LAK on r2SCAN geometries predicts that an O atom (bonded to 2 In and 1 Ga at 1.82 to 2.17 Å) in a-InGaZnO$_4$ (low density, 4.75 g/cc) (no defects, quench #5) (remark: such values missed their lab check; a learned potential made the glass) has an oxygen-17 quadrupolar coupling C_Q of 4.43 MHz.